Calculated properties

Formula	Space group	Method	Remark	Enthalpy of mixing ΔH_mix from the Cmcm end members SrScAgTe₃ and SrScAgSe₃ [meV atom⁻¹]
monoclinic Ag2 Sc2 Se5 Sr2 Te1	Cm	r2SCANh	doubtful: it includes the strain energy of another functional's geometry	-3.540